{"formula": "NbGaCa2O6", "sg": "I4/m", "case": "at the lattice parameters of Sr2GaNbO6", "xc": "DD-r²SCANH", "theoretical smallest direct gap [eV]": 5.823}
{"formula": "ZnMg4SSe4", "sg": "P1", "case": "uniaxial ε_[001] = -3%, ε⊥ = 0", "xc": "HSE06", "theoretical smallest direct gap [eV]": 3.531, "hole mass (harmonic mean over directions) [m_e]": 0.549, "energy relative to the unstrained cell [meV/atom]": 6.443, "uniaxial stress, positive in tension [GPa]": -2.677}